DFT results

Task: estimate the DFT (r2SCAN) result for PtSe in P4₂/mmc, tetragonal (at 300 K).
Answer: frequency below which heat is carried in 100 nm grains (50%) 64 cm-1 and frequency below which heat is carried in 100 nm grains (90%) 129 cm-1

Task: estimate the r²SCAN+rVV10 result for InSiS₃ in C2/m, monoclinic (at 600 K).
Answer: frequency below which heat is carried in 100 nm grains (50%) 95 cm-1 and frequency below which heat is carried in 100 nm grains (90%) 421 cm-1

Task: estimate the DFT (r2SCAN) result for open-framework silicon (Si24) (at 600 K).
Answer: frequency below which heat is carried in 100 nm grains (50%) 128 cm-1 and frequency below which heat is carried in 100 nm grains (90%) 249 cm-1

Q: What does DFT (r2SCAN) give for Cu2BeGeS4 in I-42m (at 600 K)?
A: The frequency below which heat is carried in 100 nm grains (50%) is 62 cm-1 and the frequency below which heat is carried in 100 nm grains (90%) is 135 cm-1.

Q: What does r²SCAN+rVV10 give for Ba₃NbAs₃O in Pnma, orthorhombic (at 300 K)?
A: The frequency below which heat is carried in 100 nm grains (50%) is 43 cm-1 and the frequency below which heat is carried in 100 nm grains (90%) is 86 cm-1.

Q: What does DFT (r2SCAN) give for MnInHfS3 in Cmcm (at 300 K)?
A: The frequency below which heat is carried in 100 nm grains (50%) is 79 cm-1 and the frequency below which heat is carried in 100 nm grains (90%) is 273 cm-1.

Task: estimate the DFT (r2SCAN) result for BaAl₂P₂ in P2₁/c, monoclinic (at 600 K).
Answer: frequency below which heat is carried in 100 nm grains (50%) 44 cm-1 and frequency below which heat is carried in 100 nm grains (90%) 178 cm-1

Task: estimate the DFT (r2SCAN) result for Cu2OCl2 in Fddd (at 600 K).
Answer: frequency below which heat is carried in 100 nm grains (50%) 54 cm-1 and frequency below which heat is carried in 100 nm grains (90%) 198 cm-1

Task: estimate the r²SCAN+rVV10 result for Zn2In2S5 in R3m (at 300 K).
Answer: frequency below which heat is carried in 100 nm grains (50%) 67 cm-1 and frequency below which heat is carried in 100 nm grains (90%) 116 cm-1

Task: estimate the DFT (r2SCAN) result for TaFeRuGa in F-43m, cubic (at 300 K).
Answer: frequency below which heat is carried in 100 nm grains (50%) 118 cm-1 and frequency below which heat is carried in 100 nm grains (90%) 221 cm-1

Task: estimate the DFT (r2SCAN) result for Y₅ScN₆ in C2/m, monoclinic (at 300 K).
Answer: frequency below which heat is carried in 100 nm grains (50%) 114 cm-1 and frequency below which heat is carried in 100 nm grains (90%) 292 cm-1

Task: estimate the DFT (r2SCAN) result for Sr₃Al₄O₉ in P-1, triclinic (at 300 K).
Answer: frequency below which heat is carried in 100 nm grains (50%) 59 cm-1 and frequency below which heat is carried in 100 nm grains (90%) 267 cm-1

Task: estimate the r²SCAN+rVV10 result for Sr3CaSe4 in Cmmm (at 600 K).
Answer: frequency below which heat is carried in 100 nm grains (50%) 73 cm-1 and frequency below which heat is carried in 100 nm grains (90%) 120 cm-1

Task: estimate the r²SCAN+rVV10 result for CsFe₂S₃ in Cmcm, orthorhombic (at 600 K).
Answer: frequency below which heat is carried in 100 nm grains (50%) 57 cm-1 and frequency below which heat is carried in 100 nm grains (90%) 179 cm-1

Task: estimate the r²SCAN+U result for SrLaCrO₄ in I4mm, tetragonal (at 600 K).
Answer: frequency below which heat is carried in 100 nm grains (50%) 96 cm-1 and frequency below which heat is carried in 100 nm grains (90%) 398 cm-1

Q: What does DFT (r2SCAN) give for gamma-eucryptite (LiAlSiO₄) (at 300 K)?
A: The frequency below which heat is carried in 100 nm grains (50%) is 87 cm-1 and the frequency below which heat is carried in 100 nm grains (90%) is 235 cm-1.

Q: What does DFT (r2SCAN) give for AgGeSiP3 in Cm (at 300 K)?
A: The frequency below which heat is carried in 100 nm grains (50%) is 74 cm-1 and the frequency below which heat is carried in 100 nm grains (90%) is 186 cm-1.

Q: What does DFT (r2SCAN) give for Ba₂PtZrO₆ in Fm-3m, cubic (at 600 K)?
A: The frequency below which heat is carried in 100 nm grains (50%) is 87 cm-1 and the frequency below which heat is carried in 100 nm grains (90%) is 293 cm-1.

Q: What does DFT (r2SCAN) give for Sr₂GdO₄ in Pbam, orthorhombic (at 300 K)?
A: The frequency below which heat is carried in 100 nm grains (50%) is 82 cm-1 and the frequency below which heat is carried in 100 nm grains (90%) is 177 cm-1.

Q: What does DFT (r2SCAN) give for Au₃ScO₆ in P-1, triclinic (at 300 K)?
A: The frequency below which heat is carried in 100 nm grains (50%) is 73 cm-1 and the frequency below which heat is carried in 100 nm grains (90%) is 182 cm-1.

Task: estimate the r²SCAN+rVV10 result for Sr6TeSe5 in C2/m (at 600 K).
Answer: frequency below which heat is carried in 100 nm grains (50%) 64 cm-1 and frequency below which heat is carried in 100 nm grains (90%) 111 cm-1

Q: What does r²SCAN+U give for double perovskite Nd₂CoMnO₆ (at 600 K)?
A: The frequency below which heat is carried in 100 nm grains (50%) is 68 cm-1 and the frequency below which heat is carried in 100 nm grains (90%) is 255 cm-1.

Q: What does DFT (r2SCAN) give for AlCr₄S₈ in F-43m, cubic (at 600 K)?
A: The frequency below which heat is carried in 100 nm grains (50%) is 69 cm-1 and the frequency below which heat is carried in 100 nm grains (90%) is 177 cm-1.

Task: estimate the r²SCAN+rVV10 result for Cs₂PbO₂ in P-1, triclinic (at 300 K).
Answer: frequency below which heat is carried in 100 nm grains (50%) 25 cm-1 and frequency below which heat is carried in 100 nm grains (90%) 289 cm-1

Q: What does DFT (r2SCAN) give for InZr₃F₁₅ in R-3c, rhombohedral (at 300 K)?
A: The frequency below which heat is carried in 100 nm grains (50%) is 84 cm-1 and the frequency below which heat is carried in 100 nm grains (90%) is 255 cm-1.

Task: estimate the DFT (r2SCAN) result for neodymium gallium borate in R32, rhombohedral (at 600 K).
Answer: frequency below which heat is carried in 100 nm grains (50%) 103 cm-1 and frequency below which heat is carried in 100 nm grains (90%) 294 cm-1

Task: estimate the DFT (r2SCAN) result for Sm₂SiO₄Se in Pbcm, orthorhombic (at 300 K).
Answer: frequency below which heat is carried in 100 nm grains (50%) 73 cm-1 and frequency below which heat is carried in 100 nm grains (90%) 316 cm-1

Task: estimate the DFT (r2SCAN) result for AuIrS₂ in R-3m, rhombohedral (at 300 K).
Answer: frequency below which heat is carried in 100 nm grains (50%) 93 cm-1 and frequency below which heat is carried in 100 nm grains (90%) 160 cm-1

Task: estimate the DFT (r2SCAN) result for Sr₃UZr₂N₆ in C2/m, monoclinic (at 300 K).
Answer: frequency below which heat is carried in 100 nm grains (50%) 91 cm-1 and frequency below which heat is carried in 100 nm grains (90%) 179 cm-1

Task: estimate the r²SCAN+rVV10 result for beta-K₂Hg₃Ge₂S₈ (at 300 K).
Answer: frequency below which heat is carried in 100 nm grains (50%) 28 cm-1 and frequency below which heat is carried in 100 nm grains (90%) 101 cm-1

Q: What does r²SCAN+rVV10 give for Ba₃GaS₄Cl in Pnma, orthorhombic (at 300 K)?
A: The frequency below which heat is carried in 100 nm grains (50%) is 36 cm-1 and the frequency below which heat is carried in 100 nm grains (90%) is 106 cm-1.

Q: What does DFT (r2SCAN) give for aluminum oxyhydroxide in Pmn2₁, orthorhombic (at 600 K)?
A: The frequency below which heat is carried in 100 nm grains (50%) is 239 cm-1 and the frequency below which heat is carried in 100 nm grains (90%) is 479 cm-1.